Simulation summary

* LuYMoFe3 (P63mc): r2SCAN meta-GGA maximum local magnetic moment 2.55 Bohr magnetons, magnetization 0.00 T, magnitude of the spin polarization at the Fermi level 0.00 %, min(E_non-FM) − EFM -98 meV per magnetic atom
* Hf₄CoPd₅Sn₄ (P-42m): r2SCAN meta-GGA maximum local magnetic moment 1.76 Bohr magnetons, magnetization 0.00 T, magnitude of the spin polarization at the Fermi level 0.00 %, min(E_non-FM) − EFM -21 meV per magnetic atom
* LaCr7V6O18 (R3): HSE06 hybrid DFT maximum local magnetic moment 2.38 Bohr magnetons, magnetization 0.11 T
* PrTm₄OsTe₄ (Cm): r2SCAN+rVV10 (remark: 4f moments left out; the magnetic order is undecided) maximum local magnetic moment 0.05 Bohr magnetons, magnetization 0.04 T, magnitude of the spin polarization at the Fermi level 9 %
* SrRu₂Si (Pmma): r2SCAN meta-GGA (remark: the magnetic order is undecided) maximum local magnetic moment 0.99 Bohr magnetons, magnetization 0.29 T, magnitude of the spin polarization at the Fermi level 27 %, min(E_non-FM) − EFM 1 meV per magnetic atom
* CoNi₆Zn (Fm-3m): DFT (PBEsol) maximum local magnetic moment 1.68 Bohr magnetons, magnetization 0.63 T, magnitude of the spin polarization at the Fermi level 65 %, min(E_non-FM) − EFM 23 meV per magnetic atom
* K₂AlSiB₆ (R3m): r2SCAN meta-GGA maximum local magnetic moment 0.11 Bohr magnetons
* Fe₃SnSi (P4/nmm): r2SCAN meta-GGA (remark: the magnetic order is undecided) maximum local magnetic moment 2.72 Bohr magnetons, magnetization 0.00 T, magnitude of the spin polarization at the Fermi level 0.00 %, min(E_non-FM) − EFM -1 meV per magnetic atom
* Li₃Mg₂Ni₂IrO₈ (Cmm2): r2SCAN+U maximum local magnetic moment 1.62 Bohr magnetons, magnetization 0.00 T, min(E_non-FM) − EFM -77 meV per magnetic atom
* Sc2TaS5 (P63/mmc): r2SCAN+rVV10 (remark: the magnetic order is undecided) maximum local magnetic moment 0.21 Bohr magnetons, magnetization 0.03 T, magnitude of the spin polarization at the Fermi level 9 %, min(E_non-FM) − EFM 0.0 meV per magnetic atom
* RuVF₆ (P-1): r2SCAN+U (remark: the magnetic order is undecided) maximum local magnetic moment 1.52 Bohr magnetons, magnetization 0.12 T
* Ti₂GeO₂ (Cmcm): r2SCAN meta-GGA (remark: the magnetic order is undecided) maximum local magnetic moment 0.14 Bohr magnetons, magnetization 0.01 T, magnitude of the spin polarization at the Fermi level 1 %, min(E_non-FM) − EFM 1 meV per magnetic atom